Computed values

* orthorhombic B4 Sc1 Ta1 (space group Pmmm), neutral vacancy on the Sc sublattice, -1.5% biaxial strain in the (001) plane ({10-10} of the parent hexagonal lattice), 24-atom supercell, relative to the pure elements: GGA-PBE formation enthalpy 4.48 eV
* rhombohedral Bi1 I6 Sb1 (space group R3): PBEsol+D3 calculated minimum direct band gap 2.139 eV
* cubic Au1 Pt3 (space group Pm-3m): SevenNet-0 (machine-learned potential) mixing energy relative to Pt and Au in the Fm-3m structure 57.87 meV per atom
* monoclinic C2 Ge3 Si4 Sn1 (space group Cm), neutral vacancy on the C sublattice (next to 2 Si), calculated in a cell of 30 atoms: r²SCAN near-Fermi-level density of states (DOS, window half-width ≈ 0.4 eV) 0.143 states/eV per atom